Calculated properties

crystal, functional, remark, "adsorption energy of the adatom attached to the step from the lower terrace, free-atom reference (negative = bound) [eV]"
"Cu/Cu(100), single adatom at a close-packed step with alternating Cu and Ge edge atoms", RPBE, the same calculation in r2SCAN+rVV10 missed its lab check on metal adatoms; the added element's arrangement is assumed, -2.733
single Au adatom at a square-microfacet (A-type) step on the Ni(111) surface, r2SCAN+rVV10, this method missed its lab check on metal adatoms, -4.264
"one adsorbed Ir atom at a B-type step (triangular, {111}-like step face) on Ir(111)", r2SCAN+rVV10, this method missed its lab check on metal adatoms; the program warned about an electronic state, -6.666
a single Cu adatom at an A step (with a square microfacet) of Al(111), RPBE, the same calculation in r2SCAN+rVV10 missed its lab check on metal adatoms, -3.190
single Mo adatom at a close-packed step on the Rh(100) surface, RPBE, the same calculation in r2SCAN+rVV10 missed its lab check on metal adatoms, -5.506
Ru monomer at a triangular-microfacet B step of Ru(0001) with every third edge atom replaced by Sn, RPBE, the same calculation in r2SCAN+rVV10 missed its lab check on metal adatoms; functionals disagree on its spin; the added element's arrangement is assumed, -5.124
single Sb adatom at a close-packed step on the Mo(110) surface, GGA-PBEsol, not checked against measurements, -5.581